SrGaAlS4 (P4/nbm) was studied in MS-PBEl, where its computed smallest valence-to-conduction band gap at the same k-point equals 3.378 eV. ordered AlSBr0.25Cl0.25I0.5 (P1) was studied in SG4, where its computed smallest valence-to-conduction band gap at the same k-point equals 1.759 eV.